Calculated properties

Cu(111) (clean surface), reaction [C6H6N]* + SiH2I2 → I* + [C6H6N]SiH2I at a full inhibitor layer of aniline (bound by aniline → C6H6N* + ½ H2; 5.4 per nm²), less one molecule per cell,, 1.48 nm² of surface per supercell by r2SCAN+rVV10 (remark: not checked against measurements; the top may be a constrained point on the way into the layer) -> transition-state energy (relative to the separated reactants) 0.42 eV
non-crystalline HfO2 with 6.7 surface OH groups per square nanometer, reaction O-H* + HfCp2Me2 → O-Hf(C5H5)2Me* + CH4 (HfCp2Me2 = bis(cyclopentadienyl)dimethylhafnium) at a full inhibitor layer of butanethiol (bound by BuSH + OH* → C4H9S* + H2O; 3.3 per nm²), 1.19 nm² of surface per supercell by r2SCAN+rVV10 (remark: not checked against measurements; a spectator ligand has slipped on or left its metal; a surface atom is drawn up, over an unknown barrier; an unconfirmed saddle; one patch of a glass that a learned potential made) -> transition-state energy (relative to the separated reactants) 1.69 eV, activation barrier (from the adsorbed state) 2.40 eV, shift of the transition-state energy by the inhibitor (inhibited less uninhibited surface, each at its best site) 2.12 eV
non-crystalline Al2O3 with 7.2 surface OH groups per square nanometer, reaction Mo(CO)6 → Mo(CO)5* + CO at a full inhibitor layer of butanoic acid (bound by nPrCOOH + OH* → C4H7O2* + H2O; 4.5 per nm²), 1.11 nm² of surface per supercell by ωB97M-V//r2SCAN+rVV10 (remark: not checked against measurements; a surface atom is drawn up, over an unknown barrier; from a constrained structure, not a true saddle; one patch of a glass that a learned potential made; the slab has a lower form) -> transition-state energy (relative to the separated reactants) 4.41 eV, activation barrier (from the adsorbed state) 4.95 eV
wurtzite CoO(0001) with 5.7 bridging OH per nm² (a model of native cobalt oxide), reaction Mo(NMe2)4 → Mo(NMe2)3* + NMe2* (with further changes of bonds; Mo(NMe2)4 = tetrakis(dimethylamido)molybdenum), 1.40 nm² of surface per supercell by r2SCAN+rVV10 (remark: this method missed its lab check on barriers) -> transition-state energy (relative to the separated reactants) -1.24 eV
amorphous SiC:H with a hydrogen content of 42 at.% (simulation cell Si40C44H60), reaction Si-Si + H2O → Si-OH + H-Si of one molecule with one Si-Si bond, cleaving one typical 2.41 Å bond, attacked Si center with 3 C and 1 Si ligands, leaving Si with 3 C and 1 Si, angles to the bond at the leaving atom 100°, 104° and 118° by PBE0-D3(BJ) on r2SCAN+rVV10 geometries (remark: barely checked against measurements; the glass is a bond-switching model; probably about 0.2 eV too low, to judge by coupled cluster on molecules; the highest of 2 saddles) -> transition-state energy (relative to the free gas and the empty glass) 2.79 eV, activation barrier (from the molecule's lowest state beside the bond) 2.82 eV
W(110) (clean surface), reaction Hf(MeCp)2Me(OMe) → Hf(MeCp)2(OMe)* + Me* (Hf(MeCp)2Me(OMe) = methoxo(methyl)bis(methylcyclopentadienyl)hafnium) at a full inhibitor layer of acetylacetone (enol) (bound by Hacac → C5H7O2* + ½ H2; 2.7 per nm²), 1.48 nm² of surface per supercell by rev-vdW-DF2//r2SCAN+rVV10 (remark: not checked against measurements; a higher saddle may lie on the way; from a constrained structure, not a true saddle; the inhibitors move aside, over an unknown barrier) -> transition-state energy (relative to the separated reactants) 2.20 eV, activation barrier (from the adsorbed state) 2.88 eV, shift of the transition-state energy by the inhibitor (inhibited less uninhibited surface, each at its best site) 4.74 eV
disordered RuO2 layer on Ru(0001), with 3.8 OH per nm² (a model of ruthenium's native oxide), reaction BuPO3H2 → O2P(OH)Bu* + H* (by O-H scission; BuPO3H2 = butylphosphonic acid), 1.57 nm² of surface per supercell by RPBE//r2SCAN+rVV10 (remark: r2SCAN+rVV10 missed its lab check on barriers; a lower path may exist; a structure isn't fully relaxed; its electronic state is in doubt; one patch of a glass that a learned potential made) -> transition-state energy (relative to the separated reactants) 0.41 eV
Mo(110) (clean surface), reaction [O]* + Mo(CO)6 → [O]Mo(CO)5* + CO at a full inhibitor layer of butanoic acid (bound by nPrCOOH → C4H7O* + O* + ½ H2; 3.9 per nm²), 1.54 nm² of surface per supercell by r2SCAN+rVV10 (remark: not checked against measurements; an unconfirmed saddle) -> transition-state energy (relative to the separated reactants) 1.16 eV, activation barrier (from the adsorbed state) 1.65 eV
phosphosilicate glass with one P to eight Si (modelled as Si32P4O74), reaction Si-O + H2O → Si-OH + H-O of one molecule with one Si-O bond, mean over 3 typical bonds by rev-vdW-DF2 on r2SCAN+rVV10 geometries (remark: barely checked against measurements; the glass is a bond-switching model; probably about 0.2 eV too low, to judge by coupled cluster on molecules; at some sites it includes a lasting rearrangement of the glass) -> transition-state energy (relative to the free gas and the empty glass) 1.37 eV
non-crystalline HfAl2O5, reaction Al-O + NH3 → Al-NH2 + H-O of one molecule with one Al-O bond, a single typical 1.85 Å bond between the attacked Al (bound to 5 O) and the leaving O (bound to 3 Al, angles to the bond 100° and 131°) by r2SCAN on r2SCAN+rVV10 geometries (remark: barely checked against measurements; a learned potential made the glass; other bonds change too; probably about 0.2 eV too low, to judge by coupled cluster on molecules; the search is unsure in glasses with a metal) -> transition-state energy (relative to the free gas and the empty glass) 2.89 eV
hydroxylated (110) face of rutile SnO2 with 4.7 terminal OH and 4.7 bridging OH per nm², reaction O-H* + HfCl4 → O-HfCl3* + HCl (first ligand exchange), slab model with a 1.29 nm² lateral cell by r2SCAN+rVV10 (remark: this method missed its lab check on barriers; a higher saddle may lie on the way; sensitive to the slab's thickness) -> transition-state energy (relative to the separated reactants) -1.03 eV, reverse barrier (from the adsorbed products) 0.16 eV
a-SiN:H with 20 at.% H (Si44N62H26 model), reaction Si-H + NH3 → Si-NH2 + H2 of one molecule with one Si-H bond, one site selected as typical, initial bond length 1.46 Å, attacked Si linked to 1 H and 3 N, leaving-group H to 1 Si by PBE0-D3(BJ) on r2SCAN+rVV10 geometries (remark: barely checked against measurements; the glass is a bond-switching model; probably about 0.2 eV too low, to judge by coupled cluster on molecules) -> transition-state energy (relative to the free gas and the empty glass) 1.91 eV, activation barrier (from the molecule's lowest state beside the bond) 2.70 eV